Within GGA-PBEsol, BiSbS₃ in #11 is found to have a volume of 25 Å3/atom.
Within GGA-PBEsol, In₄NAs₃ in #8 is found to have a volume of 24 Å3/atom.
Ba2Ca4P2SbAs in I4mm was studied in SevenNet-l3i5 (machine-learned potential), where its volume equals 38 Å3/atom.
LuAP in #74 was studied in HSE, where its volume equals 10 Å3/atom.